Computed values

Compound & Space group & Case & Theory & Remark & Result \\
\hline
AsGa$_{6}$N$_{5}$ & P31m & - & PET-MAD-S 1.6 (machine-learned potential) & - & K$_{0}$ 158 GPa \\
La$_{2}$RhSe(11$\bar{2}$0) surface & R$\bar{3}$m & 4.1 Å film & AM05 & - & density of states within about 0.2 eV of the Fermi energy 0.654 states/eV per atom \\
Ir$_{4}$SiZn$_{3}$ & I4/mmm & $\mathrm{O_{i}}^{0}$ center, 32-atom cell & PBEsol & - & density of states within about 0.4 eV of the Fermi energy 0.343 states/eV per atom \\
AgBa$_{2}$O$_{3}$ & Immm & $\mathrm{Sb_{Ag}}$ center, 1 in 5 & mBEEF & doubtful: it includes the strain energy of another functional's geometry & substitution energy -1.81 eV \\
Co$_{2}$CuPt$_{2}$(110) surface & Imm2 & 4.3 Å film & r2SCAN & - & surface formation energy 1.70 J/m² \\
Sr2TiO3F2 & P4/nmm & (100) surface, 5.6 Å film & HSE12s & - & ionization energy 6.66 eV \\
AlPt$_{4}$Sr$_{2}$Zn$_{3}$ & P$\bar{4}$m2 & - & PBEsol & - & E$_{f}$ -0.72 eV atom⁻¹ \\
LiNbO$_{6}$W & P$\bar{4}$2$_{1}$m & - & optB88-vdW & - & theoretical band-gap energy 2.37 eV \\
Hf$_{3}$Mn$_{2}$Pd(101) surface & P4/mmm & 9.0 Å film & AM05 & - & density of states within about 0.2 eV of the Fermi energy 0.841 states/eV per atom; spin polarization ratio near the Fermi energy -18.69 %; largest local magnetic moment (spin contribution) 4.035 μB \\
Sr2Cu6As5 & I4/mmm & neutral Cu-on-As antisite (site 2 of 3), 26-atom cell & r2SCAN & - & average outward relaxation of the first-neighbor shell around the defect -0.107 angstrom; greatest distance moved by any host atom 0.127 angstrom \\
Al$_{4}$Rh$_{5}$Zr & P4/mmm & - & HSE06 & - & density of states within about 0.2 eV of the Fermi energy 0.193 states/eV per atom \\
CoNb$_{3}$Sb & P2$_{1}$/m & - & HSE06 & - & atomic volume 17.5 A^3/atom \\
InPd$_{14}$Zr & P4/mmm & $\mathrm{In_{Pd}}^{0}$ center (site 3 of 5), 32-atom cell & r2SCAN & - & average outward relaxation of the first-neighbor shell around the defect 0.016 angstrom; greatest distance moved by any host atom 0.022 angstrom \\
AuKSe(010) surface & Cmcm & 12.2 Å film & HSE06 & - & theoretical direct gap E$_{g}$,dir 2.796 eV \\
Al$_{3}$Nb$_{2}$Ni & P6$_{3}$/mmc & - & r2SCAN & - & lattice parameter a 5.126 angstrom; c-axis lattice parameter 7.795 angstrom; ρ$_{calc}$ 6.093 g/cc; mean nearest-neighbor separation 2.571 angstrom; minimum interatomic distance 2.452 angstrom \\
Ge$_{2}$O$_{6}$V(001) surface & C2/c & 5.2 Å film & HSE06 & - & net spin moment 0.11 μ_B/atom \\
NaP$_{2}$S$_{6}$Y & P$\bar{1}$ & $\mathrm{V_{Y}}^{0}$ center, 40-atom cell & r2SCAN & - & total magnetic moment per cell 1 μB; largest local magnetic moment (spin contribution) 0.180 μB \\
ordered In$_{0.875}$Ga$_{0.125}$Se & R3m & - & vdW-DF & - & theoretical band-gap energy 0.16 eV \\
Ge3Si & R3m & neutral Si-on-Ge antisite (site 3 of 6), 72-atom cell & r2SCAN & - & average outward relaxation of the first-neighbor shell around the defect -0.035 angstrom; greatest distance moved by any host atom 0.039 angstrom \\
TiV2 & I4/mmm & (110) surface, 6.4 Å film & BEEF-vdW & doubtful: it includes the strain energy of another functional's geometry & surface formation energy 2.27 J/m² \\
Br$_{4}$Cl$_{2}$HfIn$_{2}$ & C2/m & - & HSE06 & - & theoretical band-gap energy 3.69 eV \\
Zn7S5SeTe & R3m & neutral Zn vacancy (site 6 of 7), 42-atom cell & HSE06 & doubtful: the k-mesh, or the interpolation on it, may be too coarse & theoretical largest spacing between adjacent energy levels near the Fermi level 1.589 eV; total magnetic moment per cell 0.500 μB; largest local magnetic moment (spin contribution) 0.078 μB \\
K$_{2}$Pd$_{3}$Se$_{4}$ & Fddd & $\mathrm{He_{i}}^{0}$ center, 36-atom cell, from the pure elements & LDA & doubtful: it includes the strain energy of another functional's geometry & formation energy E$_{f}$ 0.19 eV \\
WSi & P4/nmm & Ge substituting for Si, 1 in 16 & r²SCAN+SOC & - & substitution energy 0.81 eV \\
HfRuPdGa & I-4m2 & (100) surface, 10.5 Å film & HSEsol & - & work function 4.22 eV \\
silver zinc phosphate & I$\bar{4}$ & - & r²SCAN+rVV10 & doubtful & hole effective mass (harmonic mean over directions) 4.221 m₀ \\
CaMg$_{2}$S$_{3}$ & Immm & $\mathrm{V_{Ca}}^{0}$ center, 30-atom cell, from the pure elements & PET-OMat-S (machine-learned potential) & - & formation energy E$_{f}$ 6.62 eV \\
CaRhGeSi2 & I4mm & (100) surface, 4.2 Å film & SCAN+rVV10 & doubtful & density of states within about 0.2 eV of the Fermi energy 0.498 states/eV per atom \\
PtTeSe4 & P-1 & - & rVV10 & - & lattice parameter a 3.887 angstrom; b lattice parameter 6.253 angstrom; c-axis lattice parameter 6.799 angstrom; ρ$_{calc}$ 6.889 g/cc; mean nearest-neighbor separation 2.630 angstrom; average interlayer distance d 5.823 angstrom \\
As$_{2}$Cs$_{2}$In$_{2}$S & - & film, in (110) orientation,, about 12 Å thick (on the ordered crystal's own axes), with Rb for the outermost Cs & PBEsol & - & mean nearest-neighbor separation 2.777 angstrom; vertical distance between the top and bottom atoms 11.48 angstrom; distance from a substituent to the closest unsubstituted atom of the slab 3.221 angstrom \\
Fe2AlSi & P4/mmm & - & r2SCAN & - & lattice parameter a 2.777 angstrom; c-axis lattice parameter 5.579 angstrom; ρ$_{calc}$ 6.434 g/cc; mean nearest-neighbor separation 2.385 angstrom; minimum interatomic distance 2.359 angstrom \\
MgSc$_{4}$Zr & P4/mmm & $\mathrm{Nb_{Sc}}$ center (next to 8 Sc and 4 Zr), 1 in 16 & rev-vdW-DF2 & doubtful: it includes the strain energy of another functional's geometry & substitution energy 0.26 eV \\